Simulation summary

[GGA-PBEsol] tetragonal VBa2O4(001) slab in #139, 6.6 Å film: surface energy = 0.4 J/m2
[PET-OMat-S (machine-learned potential)] tetragonal Ga4Ti2Tb(101) slab in #139, 12.6 Å film: surface energy = 1.2 J/m2
[r²SCAN] Zn2GaNO2 in Cmc21, (100) surface, 9.6 Å film: surface energy = 1.0 J/m2
[GGA-PBEsol] hexagonal K2UF6 (potassium hexafluorouranate(IV)) in #189, (10-10)-oriented surface, 22.7 Å film: surface energy = 0.3 J/m2
[MS-PBEl] tetragonal Ga2Zr2Hf(101) slab in #127, 11.5 Å film (remark: doubtful: it includes the strain energy of another functional's geometry): surface energy = 2.0 J/m2
[r²SCAN] CsCuF3 in I4/mcm, (100) surface, 9.7 Å film: surface energy = 0.3 J/m2
[HSE06] orthorhombic Pd2CaSb(001) slab in #62, 9.1 Å film (remark: doubtful: it includes the strain energy of another functional's geometry): surface energy = 1.0 J/m2
[r²SCAN] orthorhombic PdKH(100) slab in #63, 5.4 Å film: surface energy = 0.3 J/m2
[CHGNet 0.3.0 (machine-learned potential)] tetragonal NiCo2Fe2(100) slab in #107, 7.4 Å film: surface energy = 1.6 J/m2
[r²SCAN] wolframite-type scandium tantalate(110) slab in #13, 11.0 Å film: surface energy = 1.6 J/m2
[r²SCAN] trigonal Au2NiSb6(11-20) slab in #162, 10.2 Å film: surface energy = 0.6 J/m2
[GGA-PBEsol] L12 Fe3Ge(111) slab, 4.2 Å film: surface energy = 1.9 J/m2